| formula | space group | method | result |
|---|---|---|---|
| monoclinic CaF<sub>7</sub>Nb | P2<sub>1</sub>/m, No. 11 | r²SCAN | average vibrational frequency of the calcium atoms 173 cm⁻¹; average vibrational frequency of the niobium atoms 294 cm⁻¹; average vibrational frequency of the fluorine atoms 321 cm⁻¹ |
| tetragonal CaNa<sub>2</sub>O<sub>12</sub>P<sub>4</sub> | P4/nbm, No. 125 | r²SCAN | average vibrational frequency of the sodium atoms 193 cm⁻¹; average vibrational frequency of the calcium atoms 202 cm⁻¹; average vibrational frequency of the phosphorus atoms 635 cm⁻¹; average vibrational frequency of the oxygen atoms 530 cm⁻¹ |
| SrMgAsF | P4/nmm | r²SCAN | average vibrational frequency of the strontium atoms 118 cm⁻¹; average vibrational frequency of the magnesium atoms 259 cm⁻¹; average vibrational frequency of the arsenic atoms 145 cm⁻¹; average vibrational frequency of the fluorine atoms 240 cm⁻¹ |
| triclinic CoF<sub>12</sub>Ta<sub>2</sub> | P-1, No. 2 | r2SCAN+U+rVV10 | average vibrational frequency of the cobalt atoms 220 cm⁻¹; average vibrational frequency of the tantalum atoms 178 cm⁻¹; average vibrational frequency of the fluorine atoms 324 cm⁻¹ |